[PBEsol] ZrIrCoZn (110) surface (F-43m, #216), 8.7-Å-thick slab: calculated electronic band gap = 0.00 eV
[HISS] Li3CeSb2 (P-3m1, #164): calculated electronic band gap = 0.35 eV
[HSEsol] Ba2SrMg3O6 (C2, #5): calculated electronic band gap = 4.69 eV
[HSE12] Ta2Pd (100) surface (Fmmm, #69), 12.7-Å-thick slab: calculated electronic band gap = 0.00 eV
[LDA] SrMg2SnSi (100) surface (I4mm, #107), 4.6-Å-thick slab: calculated electronic band gap = 0.00 eV
[PBE0@PBE] TlBO3 (R-3c, #167): calculated electronic band gap = 2.95 eV
[SG4] HfAg3 (P4/nmm), (100) surface, 8.0 Å film: calculated electronic band gap = 0.00 eV
[BEEF-vdW] Fe12ZnInGe2 (I4/mmm): calculated electronic band gap = 0.00 eV
[LDA] SrHBr2 (Pm, #6): calculated electronic band gap = 4.28 eV
[HSE06] Tl2MnSnCl6 (11-20) surface (R-3, #148), 11.1-Å-thick slab (remark: not the ground state): calculated electronic band gap = 3.71 eV
[HSE03] iridium monoboride, slab model of the (100) surface, thickness ≈ 8 Å: calculated electronic band gap = 0.00 eV
[r2SCAN+D3(BJ)] ZrTi2N4 (Cmcm, #63): calculated electronic band gap = 0.00 eV
[HSE06] TiAuAl (F-43m): calculated electronic band gap = 1.07 eV
[HSE06] FeGaAl (110) surface (I4mm, #107), 10.7-Å-thick slab: calculated electronic band gap = 0.00 eV
[r2SCAN+D3(BJ)] Ta2Pt3S2Se8 (C2/m, #12): calculated electronic band gap = 0.00 eV
[HSE06] La2AgSi (P21/m, #11): calculated electronic band gap = 0.00 eV